r2SCAN meta-GGA predicts that an In atom (bonded to 6 O; to 5 O without the defect; 2.82 Å from the defect) at an O vacancy (charge 0; the missing O was bonded to 2 In and 2 Ga; nearest metals Ga at 1.6 Å, Ga at 1.7 Å, In at 2.6 Å, In at 2.8 Å and Ga at 3.4 Å) in a-In-Ga-O (cation ratio In:Ga = 2:1) (remark: such values missed their lab check, which had only other elements; a learned potential made the glass; includes a lasting rearrangement of the glass) has a ¹¹⁵In quadrupolar coupling constant C_Q of -215 MHz and an electric field gradient asymmetry parameter of 0.48.